crystal & case & theory & remark & mean length of the stretching bonds [Å] \\
\hline
trimethylsilylated amorphous SiO$_{2}$ (2.1 OSiMe3 nm⁻², 2.1 OH nm⁻²) & band of the symmetric Si-O stretch of OH bonded to Si (mixed with the bend of OH bonded to Si; one mode per cell), in-plane cell area of 1.5 nm² & rev-vdW-DF2 & one small patch, and a learned potential made the glass & 1.628 \\